Simulation summary

Ti₇Bi intermetallic [I4/mmm], +3% biaxial strain in the (110) plane / DFT (r2SCAN) / near-Fermi-level density of states (DOS, window half-width ≈ 0.2 eV): 1.118 states/eV per atom / strain energy per atom: 21.73 meV per atom / mean biaxial stress (tension positive): 6.664 GPa
C₁₆H₄F₆P₂Se₂ [P1̄] / HSE06+D3 / longest C bond length in the first coordination shell: 1.460 Å